DFT results

formula  case  method  remark  result
a-Al₂O₃ with OH coverage of 7.2 nm⁻²  N atom (bonded to H and 2 C, and to Al of the surface) of intact adsorbed HNEtMe, adsorbed at a surface density of 0.90 × 10¹⁴ per cm²  r2SCAN ΔSCF on r2SCAN+rVV10 geometries  one small patch, and a learned potential made the glass; the surface is metastable, as it has a lower form  binding energy E_b of the nitrogen 1s level with respect to the vacuum level of the surface without adsorbates (calibrated to one measured line) 405.59 eV
amorphous InGaZnO4  In atom (bonded to 6 O at 2.05 to 2.50 Å), defect-free, quenched sample 4  LAK on r2SCAN geometries  such values missed their lab check, which had only other elements; a learned potential made the glass  ¹¹⁵In quadrupolar coupling constant C_Q -119 MHz